Computed values

hexagonal gadolinium trichloride / r²SCAN / formation energy from the elements -2.6 eV/atom; vs measured: formation enthalpy = -1008 kJ/mol, or -2.6118 eV/atom (298 K)
eta-Mo3Co3N, neutral N vacancy, N-rich conditions / r²SCAN / defect formation enthalpy ΔH_f 2.3 eV
CuGeAsTe (Pmn21) / r²SCAN+rVV10 / formation energy from the elements -0.1 eV/atom
Ti3Mn2Au (P-3m1) / r²SCAN / atomic volume 16 Å³ per atom